Calculations on Mn on In's site in ZnInGaO4 (space group R3m) (ordered model, charge +1, 3 unpaired electrons, no free-carrier scattering, 1e20 defects/cm³) with HSE06 (partly with r2SCAN force constants) + T-matrix and Boltzmann transport (remark: the same calculation in r2SCAN missed its lab check on dopants that give free carriers; leaves out scattering by the defect's spin or reorientation; the change in the bonds probably reaches beyond the atoms calculated; the real, disordered material conducts heat much less well) yield an average phonon-defect scattering rate at 0.5 THz due to the mass difference only of 0.0040 ns⁻¹, an average phonon-defect scattering rate at 1 THz due to the mass difference only of 0.062 ns⁻¹, an average phonon-defect scattering rate at 1.5 THz due to the mass difference only of 0.32 ns⁻¹, an average phonon-defect scattering rate at 2 THz due to the mass difference only of 0.77 ns⁻¹, an average phonon-defect scattering rate at 3 THz due to the mass difference only of 11 ns⁻¹ and an average phonon-defect scattering rate at 4 THz due to the mass difference only of 13 ns⁻¹.

Calculations on Gd_Ga in monoclinic gallium(III) oxide (1 × 10²⁰ charge-neutral defects per cm³ on octahedral gallium sites) with HSE06 (partly with r2SCAN force constants) + T-matrix and Boltzmann transport (remark: the same calculation in r2SCAN missed its lab check; the longest shear waves are probably too slow) yield an average phonon-defect scattering rate at 1 THz due to the mass difference only of 0.14 ns⁻¹.